Within r2SCAN meta-GGA, V_C near the nitrided SiO2/4H-SiC interface on the polar faces (5.8 Å into the 4H-SiC from interface 2, the C face, (000-1), of 4H-SiC against nitrided SiO2, at a site bonded to 4 Si) (remark: one site in one model; the same calculation in HSE06 missed its lab check) is found to have a transition level above valence band of 4H-SiC (+2/+1) of 1.13 eV, a transition level above valence band of 4H-SiC (+1/0) of 1.38 eV and a transition level above valence band of 4H-SiC (0/-2) of 2.34 eV.